Computed values

Compound, Symmetry, Method, Excess enthalpy over a mechanical mixture of P21/c LiH4PCO3 and P21/c LiH4AsCO3 [meV/atom]
Li4H16As3PC4O12, P1, HSE06+D3, 0.581